r2SCAN ΔSCF run on α-Al₂O₃ (R-3c), Al vacancy (V(Al)), charge -3, atom: Al with 6 O at 1.85 to 1.97 Å, 2.4 Å from the defect (remark: such values missed their lab check, which had only other elements) finished: Al 2p core-level shift relative to the perfect crystal = -1.65 eV, Al 2p BE shift due to initial-state effects, relative to the perfect lattice = -1.69 eV, core-hole screening component of the aluminum 2p XPS chemical shift vs. the defect-free crystal = 0.04 eV